DFT results

(V_O + 2H) defect near the interface of HfSiO4 with the Si(001) substrate, located 0.4 Å into the amorphous HfSiO4 film from interface 1, the upper (001) silicon surface | r²SCAN (remark: one site in one model; the passivant doesn't stay bonded at the defect; not checked against measurements) | binding energy (positive if bound) relative to 2 separate atoms of interstitial H 7.6 Å into the amorphous HfSiO4 (Fermi level at mid-gap of Si): 1.25 eV | binding energy (positive if bound) relative to 2 separate atoms of interstitial H 7.6 Å into the amorphous HfSiO4 (Fermi level at the CBM of Si): 0.49 eV